DFT results

| compound | space group | case | method | remark | result |
|---|---|---|---|---|---|
| rocksalt zirconium mononitride | - | (001) surface plane, film 4.6 angstroms in thickness | DFT (PBE) | - | DOS within ~0.2 eV of EF 0.491 states/eV per atom |
| NbSSe | R3m, rhombohedral | 2D sheet, 3L | WC | - | DOS within ~0.2 eV of EF 0.889 states/eV per atom |
| FeI2 | P-3m1 | sheet, 3 layers | rVV10 | - | DOS within ~0.2 eV of EF 1.139 states/eV per atom; spin polarization near the Fermi level -97.47 %; largest atomic spin magnetic moment 3.383 μB |
| Pt2Ge3 (platinum germanide) | Pnma, orthorhombic | (100) surface plane, film 8.2 angstroms in thickness | optB88-vdW | - | DOS within ~0.2 eV of EF 0.573 states/eV per atom |
| Ag-Cu-Al compound Ag2CuAl | Cm, monoclinic | (010) surface plane, film 8.9 angstroms in thickness | DFT-LDA | - | DOS within ~0.2 eV of EF 0.310 states/eV per atom |
| TaGeC2 | P6_3mc, hexagonal | (10-10) surface plane, film 11.3 angstroms in thickness | DFT-LDA | - | DOS within ~0.2 eV of EF 0.310 states/eV per atom |
| CrVP2 (chromium vanadium phosphide) | Imm2, orthorhombic | (010) surface plane, film 9.4 angstroms in thickness | WC | doubtful | DOS within ~0.2 eV of EF 0.820 states/eV per atom |
| NaMnP (sodium manganese phosphide) | P4/nmm, tetragonal | (100) surface plane, film 5.6 angstroms in thickness | DFT-LDA | - | DOS within ~0.2 eV of EF 0.615 states/eV per atom; spin polarization near the Fermi level -48.01 %; largest atomic spin magnetic moment 2.840 μB |
| LaPd2As2 (lanthanum palladium arsenide) | I4/mmm, tetragonal | (100) surface plane, film 8.5 angstroms in thickness | RPBE | doubtful | DOS within ~0.2 eV of EF 0.498 states/eV per atom |
| La-Au compound LaAu | Cmcm, orthorhombic | (010) surface plane, film 5.7 angstroms in thickness | DFT (PBEsol) | - | DOS within ~0.2 eV of EF 1.147 states/eV per atom |
| Li-Y-Ga compound LiYGa4 | P-6m2, hexagonal | (11-20) surface plane, film 8.7 angstroms in thickness | DFT (PBE) | - | DOS within ~0.2 eV of EF 0.576 states/eV per atom |
| PtNiGe (platinum nickel germanide) | Pmmn, orthorhombic | (100) surface plane, film 9.8 angstroms in thickness | DFT (PBE) | - | DOS within ~0.2 eV of EF 0.546 states/eV per atom |
| hcp Cu | P63/mmc | (10-10) surface, 8.7 Å film | DFT-LDA | - | DOS within ~0.2 eV of EF 0.363 states/eV per atom |
| Ru-Pt compound Ru2Pt | Immm, orthorhombic | (001) surface plane, film 16.3 angstroms in thickness | DFT (PBE) | - | DOS within ~0.2 eV of EF 1.269 states/eV per atom |
| Pb-Sn compound Pb3Sn | - | film with its surfaces parallel to the (0001) planes, ~11 Å thick | r2SCAN meta-GGA | - | DOS within ~0.2 eV of EF 0.499 states/eV per atom |
| zinc silicon phosphide | P3m1, trigonal | - | MS2 | - | DOS within ~0.2 eV of EF 0.153 states/eV per atom; average Fermi velocity 3.324 10⁵ m/s |
| L12 VPt3 | - | (111) surface plane, film 6.8 angstroms in thickness | DFT (PBE) | - | DOS within ~0.2 eV of EF 1.310 states/eV per atom; spin polarization near the Fermi level 47.34 %; largest atomic spin magnetic moment 1.399 μB |
| Nb-W compound NbW4 | I4/mmm, tetragonal | (110) surface plane, film 6.7 angstroms in thickness | DFT (PBEsol) | - | DOS within ~0.2 eV of EF 0.967 states/eV per atom |
| HfTiSi4 | F222 | (110) surface, 4.2 Å film | DFT (PBEsol) | - | DOS within ~0.2 eV of EF 0.474 states/eV per atom |
| IrPd3 | P21/m | (010) surface, 3.9 Å film | DFT (PBEsol) | - | DOS within ~0.2 eV of EF 1.577 states/eV per atom |
| Ti-W compound TiW2 | Fmmm, orthorhombic | - | DFT-LDA | - | DOS within ~0.2 eV of EF 0.989 states/eV per atom; average Fermi velocity 4.648 10⁵ m/s |
| Ti-Mo compound TiMo | Cmmm, orthorhombic | (100) surface plane, film 11.1 angstroms in thickness | DFT (PBE) | - | DOS within ~0.2 eV of EF 1.362 states/eV per atom |
| rocksalt chromium mononitride | Fm-3m, cubic | (110) surface plane, film 7.2 angstroms in thickness | DFT (PBEsol) | not the ground state; doubtful | DOS within ~0.2 eV of EF 0.935 states/eV per atom; spin polarization near the Fermi level 28.31 %; largest atomic spin magnetic moment 2.099 μB |
| CsCl-type ScCu | - | - | revPBE | - | DOS within ~0.2 eV of EF 0.697 states/eV per atom; average Fermi velocity 4.847 10⁵ m/s |
| ordered Hf0.5Zr0.5H2 | C2/m, monoclinic | (010) surface plane, film 5.3 angstroms in thickness | DFT-LDA | - | DOS within ~0.2 eV of EF 0.333 states/eV per atom |
| rock-salt TaC | Fm-3m | (110) surface, 9.4 Å film | vdW-DF-C09 | - | DOS within ~0.2 eV of EF 0.354 states/eV per atom |
| HfMoN2 (hafnium molybdenum nitride) | P-6m2, hexagonal | (11-20) surface plane, film 6.0 angstroms in thickness | BLYP | - | DOS within ~0.2 eV of EF 0.929 states/eV per atom |
| W2Mo | Cmmm | (010) surface, 9.5 Å film | PW91 | doubtful | DOS within ~0.2 eV of EF 0.998 states/eV per atom |
| C40 tantalum disilicide | - | (0001) surface plane, film 8.8 angstroms in thickness | DFT (PBE) | - | DOS within ~0.2 eV of EF 0.801 states/eV per atom |
| PtCuSn2 | P-3m1 | (11-20) surface, 6.2 Å film | DFT (PBEsol) | - | DOS within ~0.2 eV of EF 0.475 states/eV per atom |
| W-Ni compound WNi | P4/mmm, tetragonal | (110) surface plane, film 3.7 angstroms in thickness | DFT (PBEsol) | - | DOS within ~0.2 eV of EF 1.309 states/eV per atom |
| NbMoWS6 (niobium molybdenum tungsten sulfide) | P1, triclinic | 2D sheet, 2L | DFT (PBEsol) | - | DOS within ~0.2 eV of EF 0.405 states/eV per atom |